First-principles data

compound	space group	theory	result
tetragonal Sr3In	P4/mmm	PBEsol	bulk resistivity × MFP, directional mean 22.14 10⁻¹⁶ Ω m²; in-plane ρ_0 × λ (⊥ c) 23.07 10⁻¹⁶ Ω m²; ρλ along the c-axis 20.48 10⁻¹⁶ Ω m²; Hill-averaged Poisson ratio 0.257; polycrystalline longitudinal elastic wave velocity v_l 2.937 km s⁻¹; polycrystalline transverse sound velocity 1.679 km s⁻¹
TiPdTe4	P-3m1	r2SCAN	bulk resistivity × MFP, directional mean 37.72 10⁻¹⁶ Ω m²; in-plane ρ_0 × λ (⊥ c) 32.84 10⁻¹⁶ Ω m²; ρλ along the c-axis 53.66 10⁻¹⁶ Ω m²
ZrTiAs2	R-3m	PBEsol	bulk resistivity × MFP, directional mean 11.50 10⁻¹⁶ Ω m²; in-plane ρ_0 × λ (⊥ c) 11.55 10⁻¹⁶ Ω m²; ρλ along the c-axis 11.39 10⁻¹⁶ Ω m²; Hill-averaged Poisson ratio 0.277; polycrystalline longitudinal elastic wave velocity v_l 5.736 km s⁻¹; polycrystalline transverse sound velocity 3.184 km s⁻¹
Ir3Zn	P4/mmm	PBEsol	bulk resistivity × MFP, directional mean 6.859 10⁻¹⁶ Ω m²; in-plane ρ_0 × λ (⊥ c) 6.173 10⁻¹⁶ Ω m²; ρλ along the c-axis 8.821 10⁻¹⁶ Ω m²; Hill-averaged Poisson ratio 0.285; polycrystalline longitudinal elastic wave velocity v_l 4.965 km s⁻¹; polycrystalline transverse sound velocity 2.722 km s⁻¹
tetragonal PtRhAl2	I4/mmm	PBEsol	bulk resistivity × MFP, directional mean 11.23 10⁻¹⁶ Ω m²; in-plane ρ_0 × λ (⊥ c) 17.83 10⁻¹⁶ Ω m²; ρλ along the c-axis 6.457 10⁻¹⁶ Ω m²; Hill-averaged Poisson ratio 0.318; polycrystalline longitudinal elastic wave velocity v_l 5.522 km s⁻¹; polycrystalline transverse sound velocity 2.855 km s⁻¹
tetragonal ZrAgGa2	P4/mmm	PBEsol	bulk resistivity × MFP, directional mean 14.39 10⁻¹⁶ Ω m²; in-plane ρ_0 × λ (⊥ c) 18.15 10⁻¹⁶ Ω m²; ρλ along the c-axis 10.18 10⁻¹⁶ Ω m²; Hill-averaged Poisson ratio 0.290; polycrystalline longitudinal elastic wave velocity v_l 4.862 km s⁻¹; polycrystalline transverse sound velocity 2.645 km s⁻¹
tetragonal Y2Ga	I4/mmm	PBEsol	bulk resistivity × MFP, directional mean 20.68 10⁻¹⁶ Ω m²; in-plane ρ_0 × λ (⊥ c) 15.98 10⁻¹⁶ Ω m²; ρλ along the c-axis 50.22 10⁻¹⁶ Ω m²; Hill-averaged Poisson ratio 0.252; polycrystalline longitudinal elastic wave velocity v_l 4.378 km s⁻¹; polycrystalline transverse sound velocity 2.522 km s⁻¹
hexagonal Sc2SbS	P-6m2	PBEsol	bulk resistivity × MFP, directional mean 18.99 10⁻¹⁶ Ω m²; in-plane ρ_0 × λ (⊥ c) 15.83 10⁻¹⁶ Ω m²; ρλ along the c-axis 31.61 10⁻¹⁶ Ω m²; Hill-averaged Poisson ratio 0.258; polycrystalline longitudinal elastic wave velocity v_l 5.486 km s⁻¹; polycrystalline transverse sound velocity 3.132 km s⁻¹